First-principles data

the surface reaction SiH3N(C(CH3)(NCH3))(CH3)(ads) → SiH2N(C(CH3)(NCH3))(CH3)(ads) + H(ads) on Ru(10-15) was studied in optB88-vdW//rev-vdW-DF2 (remark: not checked against measurements), where its reaction energy at infinite separation of the adsorbed species equals -0.30 eV.